Calculated properties

[PET-OMat-S+D3(BJ) (machine-learned potential)] trigonal MgZn₃O₄ [P3m1], under biaxial strain of +2% in the (0001) plane: volume = 12.3 Å³ per atom